With MACE-MPA-0 (machine-learned potential), we obtain for Hf2ZrVO8 (space group C2/m, #12) a lowest optical phonon at the zone centre (negative if imaginary) of -78.45 cm⁻¹.
With PBEsol, we obtain for Pb2SSe (space group R-3m, #166) (at 3 GPa) a lowest optical phonon at the zone centre (negative if imaginary) of 61.63 cm⁻¹.